Computed values

compound	system	method	remark	height of the monolayer's topmost atom above that of the uncoated surface, excluding hydrogen atoms [angstrom]
pristine (111) facet of Au	ordered monolayer of the phosphonic acid C4H11O3P (R-PO(OH)2 → RPO3* + H2, R = butyl), 1-molecule cell, 3.43 molecules/nm²	rev-vdW-DF2	this kind of calculation missed its lab check; without the herringbone reconstruction	4.9
bare TiO₂(110) in the rutile structure	ordered monolayer of the carboxylic acid C12H22O2 (R-COOH → RCOO* + H*, R = undec-10-enyl, H* on a surface anion), 2-molecule cell, 3.49 molecules/nm²	rev-vdW-DF2	this kind of calculation missed its lab check; sensitive to the slab's thickness; protons moved, so the layer isn't quite the equation's product	10.4